Simulation summary

Crystal	Method	Remark	Binding energy of the free neutral atom to the sheet (positive if bound) [eV]
Te adatom on free-standing monolayer 2H-WSe2	rev-vdW-DF2	not checked against measurements	1.05
an adatom of Pt on free-standing monolayer 1T-SnSe2	r2SCAN+rVV10	the adatom has sunk in, nearly as a split interstitial; not checked against measurements	5.42
N adatom on a freestanding 1T-phase ZrSe2 monolayer	HSE06 hybrid DFT	the same atoms are lower as another defect; not checked against measurements	1.64
an adatom of B on free-standing monolayer 2H-MoTe2	r2SCAN+rVV10	the same atoms are lower as another defect; not checked against measurements	2.86
free-standing SnO monolayer with an Al adatom	HSE06 hybrid DFT	the same atoms are lower as another defect; depends on the cell's size; not checked against measurements	2.31